Computed values

Crystal; Symmetry; Case; Functional; Remark; Result
LiCd₂GaTe₄; I4̄2m; at p = 1.5 GPa; PBEsol; -; "lowest optical phonon at the zone centre (negative if imaginary) 34.57 cm⁻¹; mean electronic relative permittivity 8.094; long-wavelength refractive index (mean over directions) 2.845"
Mg₂SnS₃O; Cm; +1.8% [001]/[010] shear strain; r²SCAN+D3(BJ); -; "energy relative to the unstrained cell 0.411 meV/atom; shear stress 0.348 GPa"
antiperovskite tetramanganese nitride; -; ε_[001] = +1%, uniaxial; HSE06; -; lowest optical phonon at the zone centre (negative if imaginary) 189.4 cm⁻¹
BaRhIrAl₂; I4̄m2; -; PET-OMat-S (machine-learned potential); -; bulk modulus 60 GPa
Ta2Au; I4/mcm; on the lattice of Zr2Au; PBEsol; -; calculated band gap 0.0 eV
Sb₃As; R3̄m; -; r2SCAN; doubtful; lattice constant c 11.88 Å
YRhTe; F4̄3m; (111) plane strained biaxially by -2.4%, remaining dimensions unchanged; PBEsol; -; "energy relative to the unstrained cell 22.22 meV/atom; mean in-plane stress, positive in tension -6.966 GPa"
bismuth sulphide (Bi₂S₃); R3̄c; -; r2SCAN; -; lowest optical phonon at the zone centre (negative if imaginary) 38.77 cm⁻¹
LuSnSbO6; P312; -; r2SCAN; -; static dielectric constant 12
InPS₂Se₂; P1; -; PBEsol; doubtful; hole mass (harmonic mean over directions) 0.726 m_e
Cd₂SSe; I4₁/amd; -; LDA; -; density of states within about 0.4 eV of the Fermi level 0.281 states/eV per atom
PtNi₅; Cmmm; using the CoNi₅ cell parameters; HSEsol; -; net magnetic moment 0.8 μB/atom